[r²SCAN+rVV10] layered hexagonal AlN co-doped with 16.7 cat% Mg and 16.7 cat% Hf, held flat, epitaxially strained to the (0001) plane of the wurtzite phase at +1% biaxial strain, single Al₃₂Mg₈Hf₈N₄₈ SQS: effective coordination number of N = 3.8, mean bond length of N = 1.918 Å
[LAK on r²SCAN geometries] amorphous Ga-Zn oxide (Ga:Zn = 1:5), Zn atom (bonded to 4 O; 3.67 Å from the defect) at interstitial H (charge -1; as H on metal; nearest metals Zn at 1.8 Å, Zn at 1.8 Å, Zn at 2.6 Å, Zn at 2.8 Å and Zn at 2.8 Å) (remark: such values missed their lab check; a learned potential made the glass; usually not the lowest form at this charge): quadrupole coupling C_Q of ⁶⁷Zn = -18.5 MHz
[r²SCAN on HSE06 geometries] ferroelectric orthorhombic hafnium oxide, Y_Hf-C_O associate, 0 charge state, spin-1/2, at the O site with 4 Hf neighbors at an average distance of 2.18 Å, near-C1 symmetry (remark: the electron may be partly the host's own): net spin on all the C atoms = 0.66 electrons, net spin on all the Hf atoms = 0.08 electrons, net spin on all the O atoms = 0.24 electrons, net spin on all the Y atoms = 0.03 electrons
[HSE06 (partly with r²SCAN force constants) + T-matrix and Boltzmann transport] diamond-cubic germanium in Fd3̄m, point defect S_Ge, 1E20 defects/cc, defect charge +2, free-carrier scattering off (remark: the same calculation in r2SCAN missed its lab check on dopants that give free carriers; from a small supercell, whose images affect the defect strongly): mean phonon-defect scattering rate (0.5 THz) = 0.023 ns⁻¹, mean phonon-defect scattering rate (1 THz) = 0.37 ns⁻¹, mean phonon-defect scattering rate (1.5 THz) = 2.0 ns⁻¹, mean phonon-defect scattering rate (2 THz) = 15 ns⁻¹, mean phonon-defect scattering rate (3 THz) = 36 ns⁻¹, mean phonon-defect scattering rate (4 THz) = 18 ns⁻¹
[r²SCAN+rVV10//rev-vdW-DF2] *HCHO → *CH₂ + *O on PF₃*-precovered Ru(0001), 2.9 PF₃* nm⁻², cell cross-section 1.02 nm^2 (remark: not checked against measurements): reaction energy (each species adsorbed separately) = -1.19 eV
[r2SCAN] amorphous 3:1:1 indium-gallium-zinc oxide, Ga atom (with a share of the trapped electrons; neighbours O at 1.93, 1.94 and 2.00 Å; nearest metal In at 2.66 Å; 2.24 Å from the defect) at an O vacancy holding one H (charge -1; as H on metal; the missing O was bonded to 2 In and 1 Ga; nearest metals In at 2.0 Å, Ga at 2.2 Å, In at 2.3 Å, In at 3.4 Å and Ga at 3.6 Å) (remark: not checked against measurements; a learned potential made the glass; metals trap two of the electrons, and in HSE06 such forms are almost never as stable as charge +1; without the cell's charged background, about 0.2 eV higher per unit of positive charge; with the core hole its sign may differ): initial-state Ga 1s binding-energy shift (relative to its element's mean in the defect-free film) = 0.68 eV, initial-state Ga 1s binding-energy shift (relative to the same atom without the defect) = 0.50 eV
[LAK on r²SCAN geometries] gallium zinc oxide (amorphous, 1 Ga per 2 Zn), O atom (bonded to 1 Ga and 2 Zn; to 1 Ga and 3 Zn without the defect; 2.75 Å from the defect) at interstitial H (charge -1; as H on metal; nearest metals Zn at 1.6 Å, Zn at 1.8 Å, Ga at 3.2 Å, Ga at 3.4 Å and Zn at 3.5 Å) (remark: such values missed their lab check; a learned potential made the glass; usually not the lowest form at this charge; includes a lasting rearrangement of the glass): quadrupole coupling C_Q of ¹⁷O = 4.72 MHz
[DD-PBE0 on HSE06 geometries] ordered Hf₀.₅Zr₀.₅O₂ in Pc, La_Hf-Ga_Hf associate, polar orthorhombic phase, Hf and Zr in alternate (001) planes, charge -1, spin 1/2, about C1 symmetry, nucleus: Hf with 7 O at 2.07 to 2.19 Å, 2.13 Å from the atom with the most spin (remark: this charge is never the stable one; the isotropic part lacks core polarization): isotropic ¹⁷⁷Hf hyperfine coupling a = -11.5 MHz, axial ¹⁷⁷Hf hyperfine coupling b (A∥ = a + 2b) = -0.35 MHz
[r2SCAN] ordered Mg₀.₁₂₅Zn₀.₈₇₅Se in F4̄3m, point defect C_Se, ordered alloy, 16e site, 3 Zn + 1 Mg neighbours at a mean 2.47 Å: distance from the C atom to its nearest neighbour, Se (charge +2) = 1.87 Å, displacement of the C atom from the lattice site (charge +2) = 1.31 Å, distance from the C atom to its nearest neighbour, Se (charge +1) = 1.97 Å, displacement of the C atom from the lattice site (charge +1) = 1.26 Å, distance from the C atom to its nearest neighbour, Zn (charge -1) = 1.98 Å, displacement of the C atom from the lattice site (charge -1) = 0.13 Å
[r2SCAN] Ge on Hf's site near the interface of monoclinic HfO2(001) on amorphous SiO2, 0.5 Å into the monoclinic HfO2 from interface 2, at a site bonded to 7 O (remark: one site in one model; shallow levels aren't counted): stable charge with the Fermi level at the VBM of monoclinic HfO2 = 2 e, stable charge with the Fermi level at the CBM of monoclinic HfO2 = -2 e
[r²SCAN on r²SCAN+rVV10 geometries] OH-terminated α-cristobalite SiO₂(101) bearing 4.9 single Si–OH groups per square nanometer, C atom (in a molecule with no bond to the surface; bonded to 2 H, O and C; one of 3 alike) of intact adsorbed B(OEt)3, surface coverage 0.61 nm⁻²: Bader charge of C (ground state) = 0.41 e, Bader charge of C (with the core hole, counting its charge) = -0.58 e, adsorbate's gain of Bader electrons with the core hole (which overstates the charge transfer) = 0.06
[r²SCAN+rVV10] bare β-Si3N4(0001), C atom (in C6H14NSi; bonded to 3 H and C; one of 2 alike) of reacted SiH3(NiPr2) (split into C6H14NSi (on N and Si), H (on Si) and 2 × H (on N)), coverage 0.67 per nm² (remark: the surface is metastable, as it has a lower form; other products may be lower): bond length C-H = 1.09 Å, bond length C-C = 1.53 Å, height above the adsorbate-free surface's top heavy atom = 3.8 Å
[TASK on r²SCAN geometries] heavily doped AlP (F-43m) with 1.56% substitution of Al by Mg ([Mg] = 3.8×10²⁰ cm⁻³), non-SOC calculation, ordered array of neutral impurities, host at its undoped r2SCAN lattice constants (remark: not checked against measurements): shift of the valence band edge on doping (aligned at the host's cores) = 0.069 eV, spectral weight kept by the valence band edge = 84 %, share of the valence band edge on Mg = 0.8 %, shift of the conduction band edge on doping (aligned at the host's cores) = 0.026 eV, spectral weight kept by the conduction band edge = 99 %, share of the conduction band edge on Mg = 0.2 %
[ωB97M-V/SMD//B3LYP-D4] the aqueous cleavage of the Si-H bond of SiF3-H by HF with H3O⁺, 3 further explicit waters, etchant at 1 mol/L, its parts already together, associative path (remark: this method missed its lab check): gas-phase electronic part of the Gibbs energy barrier at 25 °C = 87.2 kJ/mol, continuum solvation part of the Gibbs energy barrier at 25 °C = -79.7 kJ/mol, zero-point part of the Gibbs energy barrier at 25 °C = 12.2 kJ/mol, thermal enthalpy part of the Gibbs energy barrier at 25 °C = -0.3 kJ/mol, entropic (-TΔS) part of the Gibbs energy barrier at 25 °C = 52.6 kJ/mol
[r²SCAN+rVV10] fluorinated bixbyite In2O3(111), with 10.1 F per nm², etch step *InF3 + HF(g) → *InF3-F + H (on 1 O) (HF splitting its H-F bond), at a site with one In that starts bonded to O at 2.09, O at 2.17, O at 2.29, F at 2.11, F at 2.16 and F at 2.24 Å, 1.78 nm² cell (remark: a surface atom is also pulled from its site; the surface has many forms, and lower ones may exist): zero-point correction to the reaction energy (from the separated reactants to the product) = 0.11 eV
[LAK on r²SCAN geometries] indium gallium oxide (amorphous, 1 In per 5 Ga), O atom (bonded to 1 In and 2 Ga; 2.74 Å from the defect) at interstitial H (charge +1; as a hydroxyl; nearest metals Ga at 2.2 Å, Ga at 2.5 Å, In at 2.6 Å, Ga at 2.8 Å and Ga at 3.0 Å) (remark: such values missed their lab check; a learned potential made the glass): quadrupole coupling C_Q of ¹⁷O = 5.16 MHz
[HSE06] interstitial H near the interface of Al2O3 on In0.5Ga0.5As(110), 0.2 Å into the amorphous Al2O3 from interface 2, the lower (110) face of In0.5Ga0.5As against Al2O3, bonded to 1 As at charge +1, bonded to 1 Al + 1 Ga at charge -1 (remark: one site in one model; a metastable level; includes a wider rearrangement of the stack; the H stays a proton, with its electrons on the stack's own atoms; this method missed its lab check): transition level above valence band of In0.5Ga0.5As (0/-1) = 0.02 eV, transition level below conduction band of In0.5Ga0.5As (0/-1) = 0.50 eV, transition level above valence band of amorphous Al2O3 (0/-1) = 3.30 eV, transition level below conduction band of amorphous Al2O3 (0/-1) = 2.13 eV
[ωB97X-D3(BJ)] the product complex of the gas-phase protolysis Pt(MeCp)(CH3)3 + HBr → Pt(CH3)3Br + MeCpH, singlet; MeCpH: 1-methylcyclopentadiene: Pt-C distance (bond that the reaction breaks) = 2.47 Å, Pt-C Mayer bond order (bond that the reaction breaks) = 0.48, H-Br distance (bond that the reaction breaks) = 5.21 Å, H-Br Mayer bond order (bond that the reaction breaks) = 0.00, Pt-Br distance (bond that the reaction forms) = 2.51 Å, Pt-Br Mayer bond order (bond that the reaction forms) = 0.66
[transition-state theory with Eckart tunneling on r²SCAN-D4//ωB97X-D3(BJ)] gas-phase abstraction Co(EtCp)2 + H → Co(cyclo[C(CHCH3)CHCHCHCH])(EtCp) + H2 (remark: not checked against measurements): log10 of the rate constant in cm³ molecule⁻¹ s⁻¹ (100 °C, high-pressure limit) = -8.9, log10 of the rate constant in cm³ molecule⁻¹ s⁻¹ (200 °C, high-pressure limit) = -9.1, log10 of the rate constant in cm³ molecule⁻¹ s⁻¹ (300 °C, high-pressure limit) = -9.2, log10 of the rate constant in cm³ molecule⁻¹ s⁻¹ (400 °C, high-pressure limit) = -9.3
[HSE06] h-BN in P63/mmc, Al on B's site next to B on N's site, at the measured lattice, charge -1, spin 1/2, about Cs symmetry, nucleus: B with 3 N at 1.53 to 1.59 Å and 1 B at 1.82 Å, 1.82 Å from the atom with the most spin (remark: in a test radical the isotropic part was over 25% off the all-electron value): isotropic ¹¹B hyperfine coupling a = -12.8 MHz, axial ¹¹B hyperfine coupling b (A∥ = a + 2b) = 2.16 MHz
[rev-vdW-DF2] Ru(C6H6)(chd) adsorbed on Al-terminated RuAl(100) precovered with 14.9 Al per nm², 1.61 nm² cell, chd: 1,3-cyclohexadiene (remark: the layer is metastable): longest Ru-C bond length within the adsorbate = 2.26 Å, longest C-C bond length within the adsorbate = 1.54 Å
[r²SCAN+rVV10] hydroxylated β-Ga₂O₃(010) (5.8 terminal OH/nm², 5.8 bridging OH/nm²), C atom (bonded to H and 2 O) of intact adsorbed HCOOH, surface coverage 0.73 nm⁻² (remark: partly dissociated, with a bond stretched by over 18%; at best metastable, as a reacted form is lower): bond length C-H = 1.10 Å, shortest bond length C-O = 1.25 Å, longest bond length C-O = 1.26 Å, height above the adsorbate-free surface's top heavy atom = 0.6 Å
[B3LYP-D4/C-PCM] transition state 1 of F⁻-driven Si-N bond cleavage in Si(NH₂)₃-NH₂ (cluster model of Si3N4) in water, 2 further explicit waters, etchant at 1 mol/L, associative path; at this point: Si-F forms: Si-N distance (bond to the leaving group) = 1.738 Å, magnitude of the imaginary frequency = 158 cm-1, Si-F distance (forming bond) = 2.277 Å, angle between the forming bond and the bond to the leaving group = 81 degrees
[r²SCAN ΔSCF on r²SCAN+rVV10 geometries] hydroxylated anatase TiO₂(001) at a terminal OH coverage of 4.7 nm⁻², Si atom (bonded to 3 H and N; one of 2 alike) of intact adsorbed trisilylamine, surface coverage 0.78 nm⁻² (remark: its lab check passed, but had no case like this; the real surface's full reconstruction is left out): core-level Si 2p3/2 binding energy (from the vacuum level of the adsorbate-free surface, calibrated to one measured line) = 106.46 eV
[ωB97X-D3(BJ)] gas-phase formation of Ga(OH)₃ and C₂H₆ from Ga(C₂H₅)(OH)₂ and H₂O by protonolysis: reaction entropy at 298 K and 1 bar = -11.2 J/(mol K), zero-point contribution to the reaction enthalpy = 5.5 kJ/mol
[r²SCAN-D4/SMD//B3LYP-D4] aqueous cleavage of the Hf-O bond of Hf(OH)3-OZr(OH)3 (a cluster model of doped or mixed HfO2) by water, extra explicit H2O: 3, medium: pure water, reaction: hydrolysis (remark: this method missed its lab check; includes the metal's uptake of water; the metal may hold too few waters; forms with a further bridge, which can be much lower, were left out): Gibbs energy of the reactant complex relative to the separated reactants (25 °C) = -93.1 kJ/mol, Gibbs energy of the transition state relative to the separated reactants (Hf-O breaks, 25 °C) = -46.1 kJ/mol, Gibbs energy of the product complex relative to the separated reactants (25 °C) = -60.8 kJ/mol
[B3LYP-D4/C-PCM] Si-H cleavage reaction between the NH₂O⁻ anion and the native oxide layer on Si in aqueous media (cluster model: Si(OSiH₃)₂(SiH₃)-H), 3 added explicit waters, c(etchant) = 1 mol/L, along the associative path (remark: this method missed its lab check): Gibbs energy rise at 25 °C (between the two points that set ωB97M-V's barrier) = 47.6 kJ/mol
[harmonic transition-state theory on optB88-vdW//rev-vdW-DF2] the reaction Ni(iPr-dad)2* → Ni(CH3CH(CH3)NCHCHNC(CH3)CH3)(iPr-dad)* + H* on Ni/Si-terminated NiSi(111) precovered with 0.6 iPr-dad per nm², 1.54 nm² cell, iPr-dad: 1,4-diisopropyl-1,4-diazabutadiene (remark: the same calculation in rev-vdW-DF2 missed its lab check on clean surfaces' barriers; any barrier to entering the layer is left out; may be too fast, as any rise to the separated fragments isn't counted): log10 of the reaction probability per collision from the gas (300 °C, if the layer doesn't block it) = -0.8
[LAK ΔSCF on r²SCAN geometries] amorphous In-Ga-Zn oxide (In:Ga:Zn = 2:1:3), In atom (with a share of the trapped electrons; neighbours O at 2.17, 2.24, 2.27, 2.28 and 2.42 Å; nearest metal Zn at 2.87 Å; 4.22 Å from the defect) at interstitial H (charge -1; as a hydroxyl; nearest metals Zn at 2.3 Å, Zn at 2.4 Å, Ga at 2.7 Å, Zn at 2.9 Å and Ga at 3.0 Å) (remark: not checked against measurements; a learned potential made the glass; it may ionize in a larger cell; metals trap two of the electrons, and in HSE06 such forms are almost never as stable as charge +1; without the cell's charged background, about 0.2 eV higher per unit of positive charge): core-level In 3d binding-energy shift (relative to its element's mean in the defect-free film) = -0.71 eV
[HISS] α-alumina, V_O-Y_Al associate, total magnetic moment 0 μB for q = 0 and 1 μB for q = -1: mass-weighted displacement ΔQ between the charge states (0/-1) = 1.88 amu^½ Å, largest displacement of an atom between the charge states (0/-1) = 0.17 Å
[r²SCAN-D4//rev-vdW-DF2] sublimation Ti2(C7H17N2O)4O2(s) → Ti2(C7H17N2O)4O2(g) (C7H17N2O has SMILES CN(C)CC([O-])CN(C)C), type: molecular crystal, space group: C2/c, Z (primitive): 2, model: ordered (actual crystal disordered) (remark: the same calculation in rev-vdW-DF2 missed its lab check on differences between like compounds): static sublimation energy (no vibrations) = 173.2 kJ/mol, sublimation enthalpy at 298 K (estimated as the static energy minus 2RT) = 168.2 kJ/mol, D4 dispersion part of the static sublimation energy = 118.3 kJ/mol
[harmonic transition-state theory on optB88-vdW//rev-vdW-DF2] reaction Zr(Cp)* + H* → Zr* + CpH* on Al-terminated D023-ZrAl3(110) (remark: the same calculation in rev-vdW-DF2 missed its lab check on barriers; only an estimate, as no saddle converged): log10 of the backward rate constant in s⁻¹ (300 °C, per site at unit coverages) = 2.2